compound  method  result
F-43m CdTe(110) on P-31m CdAs2O6(10-11)  r²SCAN+rVV10 with HSE06 band edges  valence-band edge of CdTe above that of CdAs2O6 3.32 eV; conduction-band edge of CdTe above that of CdAs2O6 0.386 eV
cubic CsBr (110) on a hexagonal WSe2 (0001) substrate  r²SCAN+rVV10 with HSE06 band edges  valence-band edge of CsBr above that of WSe2 -1.17 eV; conduction-band edge of CsBr above that of WSe2 2.98 eV
tetragonal MgF2 (110) on a tetragonal PbTiO3 (100) substrate  r²SCAN+rVV10 with HSE06 band edges  valence-band edge of MgF2 above that of PbTiO3 -4.03 eV; conduction-band edge of MgF2 above that of PbTiO3 2.75 eV
hexagonal InGaO3 (0001) on a SiO2 (110) (I-42d) substrate  r²SCAN+rVV10 with HSE06 band edges  valence-band edge of InGaO3 above that of SiO2 0.861 eV; conduction-band edge of InGaO3 above that of SiO2 -3.67 eV
orthorhombic AlGaN2 (100) [wurtzite (11-20)] on a rhombohedral ZnSnF6 (01-12) substrate  r²SCAN+rVV10 with HSE06 band edges  valence-band edge of AlGaN2 above that of ZnSnF6 2.58 eV; conduction-band edge of AlGaN2 above that of ZnSnF6 0.643 eV
hexagonal AlN (10-10) on a tetragonal Sr4P2O (001) substrate  r²SCAN+rVV10 with HSE06 band edges  valence-band edge of AlN above that of Sr4P2O -1.03 eV; conduction-band edge of AlN above that of Sr4P2O 2.71 eV
cubic InP (110) on a cubic ZnGa2O4 (110) substrate  r²SCAN+rVV10 with HSE06 band edges  valence-band edge of InP above that of ZnGa2O4 2.44 eV; conduction-band edge of InP above that of ZnGa2O4 -0.598 eV
hexagonal Sr3GaN3 (10-11) on a chalcopyrite AgAlTe2 (101) substrate  r²SCAN+rVV10 with HSE06 band edges  valence-band edge of Sr3GaN3 above that of AgAlTe2 0.130 eV; conduction-band edge of Sr3GaN3 above that of AgAlTe2 -0.411 eV
tetragonal BaO2 (001) on a monoclinic Ga2O3 (100) substrate  r²SCAN+rVV10 with HSE06 band edges  valence-band edge of BaO2 above that of Ga2O3 1.91 eV; conduction-band edge of BaO2 above that of Ga2O3 1.60 eV
tetragonal Ba2PbO4 (001) on a cubic InP (110) substrate, fit 2  r²SCAN+rVV10 with HSE06 band edges  valence-band edge of Ba2PbO4 above that of InP -1.56 eV; conduction-band edge of Ba2PbO4 above that of InP -0.536 eV
I41/a CaWO4(112) on P-3m1 BaMg2P2(0001), fit 2  r²SCAN+rVV10 with HSE06 band edges  valence-band edge of CaWO4 above that of BaMg2P2 -3.99 eV; conduction-band edge of CaWO4 above that of BaMg2P2 -0.161 eV
1:2 ordered perovskite Ba3MgNb2O9 (01-11) on a cubic Ge (100) substrate  r²SCAN+rVV10 with HSE06 band edges  valence-band edge of Ba3MgNb2O9 above that of Ge -3.84 eV; conduction-band edge of Ba3MgNb2O9 above that of Ge -0.254 eV